Within DFT (r2SCAN), Ba₂HgO₂Br₂ [C2/m, no. 12] (+1.2% uniaxial strain along [001]) is found to have a computed lowest direct bandgap of 4.275 eV.
Within rVV10, IrGaS [Pmn2₁, no. 31] is found to have a computed lowest direct bandgap of 0.877 eV.